compound & space group & system & functional & result \\
\hline
Na$_2$PtBi & F-43m & - & HSE06 hybrid DFT & crystal density 8.99 g/cm^3 \\
CaGdRu2O6 & Pmn21 & - & r2SCAN meta-GGA & crystal density 7.14 g/cm^3; energy relative to competing phases 27 meV/atom; cohesive energy (E$_{coh}$) 5.81 eV/atom; DOS at the Fermi level 0.34 per eV per atom \\
FeB$_2$O$_4$ & P-1 & - & r2SCAN+U & crystal density 4.14 g/cm^3; energy relative to competing phases 17 meV/atom \\
Ca$_3$Mn$_2$Fe$_3$O$_{12}$ & P1 & - & r2SCAN meta-GGA & crystal density 4.19 g/cm^3; energy relative to competing phases 68 meV/atom; cohesive energy (E$_{coh}$) 5.28 eV/atom \\
Li$_2$ZnO$_2$ & I4$_1$/acd & - & r2SCAN meta-GGA & crystal density 3.99 g/cm^3; energy relative to competing phases 353 meV/atom; cohesive energy (E$_{coh}$) 3.57 eV/atom \\
Li3RhSi & R-3m & - & r2SCAN+rVV10 & crystal density 3.58 g/cm^3; cohesive energy (E$_{coh}$) 3.55 eV/atom; DOS at the Fermi level 0.31 per eV per atom \\
BaSn$_2$ & P6$_3$mc & - & r2SCAN meta-GGA & crystal density 5.49 g/cm^3; energy relative to competing phases 125 meV/atom; cohesive energy (E$_{coh}$) 3.42 eV/atom \\
ThPtAsN & P4/nmm & no spin & r2SCAN meta-GGA & crystal density 11.57 g/cm^3; cohesive energy (E$_{coh}$) 5.96 eV/atom; DOS at the Fermi level 0.284 per eV per atom \\
monochlorosilane & Cmc2$_1$ & - & r2SCAN+D4 & crystal density 1.30 g/cm^3; energy relative to competing phases 8 meV/atom \\
Rb$_2$LaClF$_4$ & P4/mmm & - & r2SCAN meta-GGA & crystal density 4.07 g/cm^3 \\
LiReN$_2$ & R-3m & - & r2SCAN+rVV10 & crystal density 10.06 g/cm^3; cohesive energy (E$_{coh}$) 5.51 eV/atom \\
YbAgSb & Pnma & - & DFT (PBE) & crystal density 9.00 g/cm^3; energy relative to competing phases -41 meV/atom; cohesive energy (E$_{coh}$) 2.96 eV/atom; DOS at the Fermi level 0.39 per eV per atom \\
Li$_4$SbS$_2$Br$_3$ & P2$_1$/m & - & r2SCAN meta-GGA & crystal density 3.56 g/cm^3; energy relative to competing phases 32 meV/atom; cohesive energy (E$_{coh}$) 3.20 eV/atom \\
CuAl$_2$Si$_2$N$_5$ & P2$_1$ & - & r2SCAN meta-GGA & crystal density 4.04 g/cm^3; energy relative to competing phases 72 meV/atom; cohesive energy (E$_{coh}$) 5.62 eV/atom \\
NiHf$_2$N$_2$ & I4/mmm & - & r2SCAN meta-GGA & crystal density 12.62 g/cm^3; cohesive energy (E$_{coh}$) 6.95 eV/atom; DOS at the Fermi level 0.33 per eV per atom \\
LaMg$_3$ & Fm-3m & - & r2SCAN meta-GGA & crystal density 3.33 g/cm^3; energy relative to competing phases -24 meV/atom; cohesive energy (E$_{coh}$) 2.42 eV/atom; DOS at the Fermi level 0.47 per eV per atom \\